* LaGaIrO6 (space group #163): r2SCAN hole effective mass in the ab plane 2.8 m_0, effective mass of holes in the c direction 2.9 m_0
* K3Sm2SbTe6 (space group #12): r2SCAN+rVV10 hole effective mass m_h* at 3° from [100] 0.93 m_0, b-axis hole effective mass 1.0 m_0, effective mass of holes at 3° to the ab-plane normal 10 m_0
* CrSbPoO6 (space group #163): r2SCAN+U hole effective mass in the ab plane 5.7 m_0, effective mass of holes in the c direction 5.3 m_0
* C16H14Ag2CuN6 (space group C2/c): r2SCAN+rVV10 effective hole mass m_h parallel to [101] 0.40 m_0, hole eff. mass (10° from [10−1]) 16 m_0, b-axis hole effective mass 29 m_0